Q: What does r2SCAN+rVV10 give for trimethyl indium adsorbed on the bare (100) facet of TiC (associative (non-dissociative) adsorption at 0.82 nm⁻²) (remark: at best metastable, as a reacted form is lower in r2SCAN+rVV10)?
A: The shortest bond length between an In atom of the adsorbate and an C atom of the surface is 2.37 Å and the largest change in In-C bond length on adsorption is 0.046 Å.